First-principles data

* orthorhombic Sc3Co [Cmcm, no. 63], (010) slab, spin-paired calculation: r²SCAN WF 3.44 eV
* orthorhombic La3Cu4Sn4 [Immm, no. 71], (011) slab: r²SCAN WF 3.61 eV
* Zr5Ir3 [P63/mcm], (0001) surface: r²SCAN WF 3.48 eV
* BiMoO4 [Pnna], (121) surface: r²SCAN WF 4.49 eV
* trigonal MgRhBi2 [P-3m1, no. 164], (10-10) slab: r²SCAN WF 4.08 eV
* tetragonal TiNb7 [I4/mmm, no. 139], (100) slab: GGA-PBEsol WF 4.62 eV
* orthorhombic Sc5Sn [Cmcm, no. 63], (001) slab: r²SCAN WF 3.69 eV
* orthorhombic Ni5InAl2 [Cmmm, no. 65], (221) slab, spin-paired calculation: r²SCAN WF 4.76 eV